First-principles data

When the nearest metal to an H on metal at interstitial H (charge -1) in InGaZnO4 (amorphous) is calculated with r2SCAN ΔSCF (remark: not checked against measurements; a learned potential made the glass; some sites include a lasting rearrangement of the glass; most sites probably have a lower form), the scatter (1σ) of the core-level In 3d binding-energy shift (over 16 sites where that is In) is 0.22 eV and the scatter (1σ) of the core-level Zn 2p binding-energy shift (over 30 sites where that is Zn) is 0.24 eV.

When a metal with a share of the trapped electrons at an O vacancy holding one H (charge -1; with two electrons trapped on metals) in In-Ga-Zn oxide (amorphous, 5:1:6 metal atomic ratio) is calculated with r2SCAN ΔSCF (remark: not checked against measurements; a learned potential made the glass; most sites may ionize in a larger cell; some sites aren't minima in HSE06; some sites include a lasting rearrangement of the glass; most sites are probably less stable than at charge +1), the scatter (1σ) of the core-level In 3d binding-energy shift (over 14 sites where that is In) is 0.22 eV.

When a metal with a share of the trapped electrons at interstitial H (charge -1; with two electrons trapped on metals) in In-Zn-O in the amorphous phase (In:Zn at. ratio 1:3) is calculated with LAK ΔSCF on r2SCAN geometries (remark: not checked against measurements; a learned potential made the glass; most sites may ionize in a larger cell; some sites include a lasting rearrangement of the glass; most sites are probably less stable than at charge +1), the scatter (1σ) of the core-level In 3d binding-energy shift (over 14 sites where that is In) is 0.20 eV and the scatter (1σ) of the core-level Zn 2p binding-energy shift (over 9 sites where that is Zn) is 0.29 eV.

When the nearest metal to an H on metal at an O vacancy holding one H (charge +1) in In-Ga-Zn oxide (amorphous, 5:1:3 metal atomic ratio) is calculated with r2SCAN ΔSCF (remark: not checked against measurements; a learned potential made the glass; some sites aren't minima in HSE06; some sites include a lasting rearrangement of the glass), the scatter (1σ) of the core-level In 3d binding-energy shift (over 6 sites where that is In) is 0.30 eV.